| Compound | Space group | System | Functional | Remark | Magnetic moment per atom [μB per atom] |
|---|---|---|---|---|---|
| Y2Ni3MnGe4 | P-4m2 | (001) plane strained biaxially by -0.8% | r2SCAN meta-GGA | - | 0.36 |
| TiMnPtIn | F-43m | lattice fixed to that of TiMnPtAl | r2SCAN meta-GGA | doubtful | 0.53 |
| Fe5Co6In | Immm | -1.6% biaxial strain in the (001) plane | r2SCAN meta-GGA | - | 2.08 |
| FePt5Zn4 | P4/mmm | - | rVV10 | - | 0.35 |